1. WSi2 (tungsten disilicide) (space group I4/mmm), freestanding 2.97 nm thick membrane with (101) surface orientation, made, 30 atomic layers, both faces Si-terminated and cut 0.99 Å above the next W layer, 300 K, current along [010], by projection on atomic spheres: r2SCAN fraction of the ballistic conductance carried by layer 13 from the top (Si) 0.3 %, fraction of the ballistic conductance carried by layer 14 from the top (W) 3.7 %, fraction of the ballistic conductance carried by layer 15 from the top (Si) 0.3 %
2. a-In-Zn-O (cation ratio In:Zn = 1:1), O atom (neighbours Zn at 1.94 Å (which has 4 O), In at 2.05 Å (4 O), In at 2.15 Å (6 O), Zn at 2.42 Å (5 O); 2.96 Å from the defect) at an O vacancy (charge +1; the missing O was bonded to 3 In; nearest metals In at 2.2 Å, In at 2.2 Å, In at 2.4 Å, Zn at 3.2 Å and Zn at 3.4 Å): r2SCAN (remark: a learned potential made the glass; it may ionize in a larger cell; this form is never the stable one in HSE06) integrated s spin density within the atom's PAW sphere 0.006 electrons, atomic p spin population (PAW sphere) 0.045 electrons
3. monolayer H-WTe2 on a polar monolayer of α-In2Se3, 2×2 on √3×√3 cells, rotated by 30°, the polar layer strained to fit, the polar layer's dipole away from H-WTe2, which lies on its sixfold side: rev-vdW-DF2 with spin-orbit coupling (remark: not checked against measurements; rough, as the gap is nearly or fully closed) valence band maximum relative to the vacuum above (at K in the supercell's folded zone) -4.656 eV, layer 1 character of the valence-band maximum (bottom layer = 1) 4 %, layer 2 character of the valence-band maximum (bottom layer = 1) 96 %, E_CBM − E_vac (top-side vacuum, Γ of the supercell BZ) -5.013 eV, fraction of the CBM probability density in layer 1 from the bottom 63 %, fraction of the CBM probability density in layer 2 from the bottom 37 %
4. gas-phase dissociative electron attachment e⁻ + Zr(OMe)4(OH2) → Zr(OMe)3(OH2)⁻ + OCH3: ωB97M-V//ωB97X-D3(BJ) (remark: not checked against measurements) thermochemical threshold at 0 K 4.61 eV